Simulation summary

[RPBE] GB diffusion of Ga in fcc Al, Σ9 (221)[1-10] symmetric tilt boundary (remark: the same calculation in r2SCAN missed its lab check): migration barrier of the pair of substitutional Ga and a vacancy on Al sites (along [1-10]) = 0.26 eV, migration barrier of the pair of substitutional Ga and a vacancy on Al sites (along [11-4]) = 0.28 eV, migration barrier of the Ga interstitial or interstitialcy (along [1-10]) = 0.33 eV, migration barrier of the Ga interstitial or interstitialcy (along [11-4]) = 0.50 eV